Calculated properties

When Ag2AuTeSe3Br (Cm, monoclinic) is calculated with HISS (remark: doubtful: it includes the strain energy of another functional's geometry), the ΔH_mix relative to Ag3TeSe3Br (R3m) and Au3TeSe3Br (R3m) is -1.783 meV atom⁻¹.

We ran SCAN on AgAu2TeSe3Br (Cm, monoclinic) (remark: doubtful: it includes the strain energy of another functional's geometry) and found that its ΔH_mix relative to Ag3TeSe3Br (R3m) and Au3TeSe3Br (R3m) is -9.201 meV atom⁻¹.